formula, system, functional, remark, result
MgZnO2 (Pmc21) with 12.5% of the Mg sites occupied by W (2.6×10²¹ cm⁻³), "ordered alloy, neutral dopants in a periodic supercell, undoped r2SCAN lattice parameters, without SOC", LAK on r2SCAN geometries, not checked against measurements; the host is distorted throughout the cell, calculated mean energy of the second-lowest majority-spin impurity band in the gap (above the valence band edge) 2.32 eV; calculated bottom of the second-lowest majority-spin impurity band in the gap (above the valence band edge) 2.19 eV; calculated top of the second-lowest majority-spin impurity band in the gap (above the valence band edge) 2.49 eV; filling of the second-lowest majority-spin impurity band in the gap 100 %; share on W of the second-lowest majority-spin impurity band in the gap 68 %; share on W's neighbors of the second-lowest majority-spin impurity band in the gap 21 %
GaAs (F-43m) with Ti on 3.12% of the Ga sites (6.9×10²⁰ cm⁻³), "periodic array of neutral dopants, at the undoped r2SCAN lattice, site symmetry -42m, no spin-orbit coupling", DFT (r2SCAN), "not checked against measurements; another form is close in energy, and other methods may prefer it", calculated mean energy of the second-lowest majority-spin impurity band in the gap (above the valence band edge) 1.03 eV; calculated bottom of the second-lowest majority-spin impurity band in the gap (above the valence band edge) 0.97 eV; calculated top of the second-lowest majority-spin impurity band in the gap (above the valence band edge) 1.10 eV; filling of the second-lowest majority-spin impurity band in the gap 0.0 %; share on Ti of the second-lowest majority-spin impurity band in the gap 79 %; share on Ti's neighbors of the second-lowest majority-spin impurity band in the gap 3 %
4H-SiC (P63mc) with Be on 6.25% of the C sites (3.0×10²¹ cm⁻³), "periodic array of neutral dopants, site beside 4 Si (quasi-cubic), at the undoped r2SCAN lattice, site symmetry 3m, no spin-orbit coupling", HSE06 on r2SCAN geometries, "not checked against measurements; another form is close in energy, and other methods may prefer it; the valence band edge is ill-defined", calculated mean energy of the second-lowest majority-spin impurity band in the gap (above the valence band edge) 0.90 eV; calculated bottom of the second-lowest majority-spin impurity band in the gap (above the valence band edge) 0.63 eV; calculated top of the second-lowest majority-spin impurity band in the gap (above the valence band edge) 2.64 eV; filling of the second-lowest majority-spin impurity band in the gap 89 %; share on Be of the second-lowest majority-spin impurity band in the gap 29 %; share on Be's neighbors of the second-lowest majority-spin impurity band in the gap 31 %